hafnium niobium carbide Hf3Nb2C5 (space group C2/m), S_C center (site 3 of 3), 1 out of 15 by rev-vdW-DF2 → near-Fermi-level density of states (DOS, window half-width ≈ 0.4 eV) 0.270 states/eV per atom
NbMoSSe3 (space group P3m1) by PBE+D2 (remark: doubtful) → near-Fermi-level density of states (DOS, window half-width ≈ 0.4 eV) 0.412 states/eV per atom
hafnium zirconium titanium nitride HfZrTiN3 (space group P3m1), Bi_Ti center, 1 out of 4 by r2SCAN → near-Fermi-level density of states (DOS, window half-width ≈ 0.4 eV) 0.357 states/eV per atom
HfZr4C2N3 (space group Cm) by PW91 → near-Fermi-level density of states (DOS, window half-width ≈ 0.4 eV) 0.253 states/eV per atom
Ga3Al3N5P (space group P3m1) by LDA → near-Fermi-level density of states (DOS, window half-width ≈ 0.4 eV) 0.048 states/eV per atom
Hf2Ti3CN4 (space group R3m) by PBEsol → near-Fermi-level density of states (DOS, window half-width ≈ 0.4 eV) 0.323 states/eV per atom
Fe4Ni intermetallic (space group Fmmm) by PBE → near-Fermi-level density of states (DOS, window half-width ≈ 0.4 eV) 0.978 states/eV per atom, spin polarisation of the electronic states near the Fermi level -6.15 %, largest atomic spin magnetic moment 2.438 μ_B
Ti2CN (space group R-3m) by AM05 → near-Fermi-level density of states (DOS, window half-width ≈ 0.4 eV) 0.308 states/eV per atom
ordered PtPdGe0.5Si1.5 (space group Pm), Ga_Si center (site 2 of 3), 8.33% Ga substitution by r2SCAN → near-Fermi-level density of states (DOS, window half-width ≈ 0.4 eV) 0.244 states/eV per atom
WSiC2 (space group P3m1), Sc_W center (site 1 of 3), 16.7% Sc substitution by r2SCAN+D3(BJ)-ATM → near-Fermi-level density of states (DOS, window half-width ≈ 0.4 eV) 0.347 states/eV per atom
In3NPSb (space group P3m1), neutral P_Sb center, 24-atom host supercell by SCAN → near-Fermi-level density of states (DOS, window half-width ≈ 0.4 eV) 0.172 states/eV per atom
ordered W0.5Mo0.5Si2 (space group Imma) by r2SCAN → near-Fermi-level density of states (DOS, window half-width ≈ 0.4 eV) 0.094 states/eV per atom
TiWCu (space group P3m1), neutral W-on-Ti antisite, 27-atom cell by r2SCAN → near-Fermi-level density of states (DOS, window half-width ≈ 0.4 eV) 0.903 states/eV per atom
ZrAs2 (space group Pnma), neutral As vacancy (8-fold site), 24-atom cell by vdW-DF-cx → near-Fermi-level density of states (DOS, window half-width ≈ 0.4 eV) 0.247 states/eV per atom
Si4Ge3C (space group P-43m) by PBEsol → near-Fermi-level density of states (DOS, window half-width ≈ 0.4 eV) 0.106 states/eV per atom
MoGeSi (space group I4mm), neutral V_Si center, 27-atom host supercell by PBE → near-Fermi-level density of states (DOS, window half-width ≈ 0.4 eV) 0.411 states/eV per atom
PtNiGe (space group Pmmn), Cu substituting for Ni, 8.33% Cu by LDA → near-Fermi-level density of states (DOS, window half-width ≈ 0.4 eV) 0.458 states/eV per atom
cobalt nickel silicide Co2NiSi6 (space group P-3m1), As_Si center (next to 1 Co and 3 Ni), 4.17% As substitution by optB88-vdW → near-Fermi-level density of states (DOS, window half-width ≈ 0.4 eV) 0.251 states/eV per atom
TaSi4C5 (space group Imm2), P_Si center (site 2 of 2), 25% P substitution by PBE → near-Fermi-level density of states (DOS, window half-width ≈ 0.4 eV) 0.234 states/eV per atom
platinum palladium nickel silicide PtPdNi2Si4 (space group Pm), neutral Si_Pt center, 32-atom host supercell by PBE → near-Fermi-level density of states (DOS, window half-width ≈ 0.4 eV) 0.351 states/eV per atom
HfWTi2O8 (space group Cmm2) by PBEsol → near-Fermi-level density of states (DOS, window half-width ≈ 0.4 eV) 0.417 states/eV per atom, spin polarisation of the electronic states near the Fermi level 28.46 %
Al2Rh intermetallic (space group P4/mmm), neutral V_Rh center, 24-atom host supercell by PBE → near-Fermi-level density of states (DOS, window half-width ≈ 0.4 eV) 0.403 states/eV per atom
D024 HfPt3 (space group P63/mmc), Nb substituting for Hf (site 1 of 2), 1 in 8 by PBEsol → near-Fermi-level density of states (DOS, window half-width ≈ 0.4 eV) 0.272 states/eV per atom
PtPdGeSi (space group Pmc21), neutral Pd vacancy, 32-atom cell by PBE → near-Fermi-level density of states (DOS, window half-width ≈ 0.4 eV) 0.286 states/eV per atom
titanium tin selenide TiSnSe4 (space group P-3m1), neutral Ti_Sn center, 24-atom host supercell by LDA → near-Fermi-level density of states (DOS, window half-width ≈ 0.4 eV) 0.393 states/eV per atom
TaWAl10 intermetallic (space group P312), neutral V_Al center (site 1 of 5), 36-atom host supercell by PW91 (remark: doubtful) → near-Fermi-level density of states (DOS, window half-width ≈ 0.4 eV) 0.386 states/eV per atom
silver selenide AgSe (space group F-43m), Li_Ag center, 1 out of 16 by r2SCAN+D3(BJ) → near-Fermi-level density of states (DOS, window half-width ≈ 0.4 eV) 0.787 states/eV per atom
molybdenum iron cobalt boride Mo4FeCoB4 (space group P4/m), Ga_B center, 25% Ga substitution by PBE → near-Fermi-level density of states (DOS, window half-width ≈ 0.4 eV) 0.697 states/eV per atom, spin polarisation of the electronic states near the Fermi level -12.25 %, total spin moment per cell 2.149 μ_B, largest atomic spin magnetic moment 1.909 μ_B
LaBC (space group I4mm), neutral V_C center, 24-atom host supercell by r2SCAN → near-Fermi-level density of states (DOS, window half-width ≈ 0.4 eV) 0.373 states/eV per atom
omega-phase zirconium, neutral C_i center, 36-atom host supercell by rev-vdW-DF2 → near-Fermi-level density of states (DOS, window half-width ≈ 0.4 eV) 1.025 states/eV per atom
Ta2MoCN2 (space group Pm) by LDA → near-Fermi-level density of states (DOS, window half-width ≈ 0.4 eV) 0.148 states/eV per atom
ThIr intermetallic (space group Cmcm) by PBEsol (remark: doubtful: the average over energy may be far from the value at the Fermi level itself, and can even change the other way) → near-Fermi-level density of states (DOS, window half-width ≈ 0.4 eV) 0.592 states/eV per atom